Simulation summary

Calculations on monoclinic CoSb$_2$ [P2$_1$/c] (at the r2SCAN equilibrium geometry, lattice constants ordered b < a < c) with r2SCAN yield a ⟨v$_F$⟩ of 3.00 ×10⁵ m/s. Calculations on the reaction SiH3* → SiH* + H2(g) (elimination from an adsorbed fragment; the group's H leaves with one of its own H atoms) at the two atoms of one dimer (Ge-SiH3 and Ge-H) on Si(001)-(2×1) with all other surface sites capped by H (2.36 nm² surface cell) with HSE06-D3(BJ)//r²SCAN+rVV10 (remark: not checked against measurements; other bonds change too) yield an E$_a$,rev (from adsorbed products) of 0.31 eV. Calculations on the gas-phase reaction O2 → 2 O with a collision-limit estimate on ωB97M-V//PBE0-D3(BJ) with Lindemann falloff (remark: not checked against measurements; unsure, as CCSD(T) disagrees) yield an upper-limit log10 k (k in s⁻¹) at 300 °C with 100 Pa of N$_2$ as bath gas of -38.7. Calculations on the reaction [C4H9S]* + Ru(C6H6)(chd) → [C4H9S]Ru(C6H6)* + chd (Ru(C6H6)(chd) = (benzene)(1,3-cyclohexadiene)ruthenium) at a full inhibitor layer of butanethiol (bound by BuSH → C4H9S* + ½ H2; 5.6 per nm²), less one molecule per cell, on clean TiN(100) (1.78 nm² supercell) with rev-vdW-DF2//r²SCAN+rVV10 (remark: not checked against measurements; the reference layer relaxed to a lower form) yield a ΔE$_{rxn}$ (separated reactants → separated products) of 2.55 eV.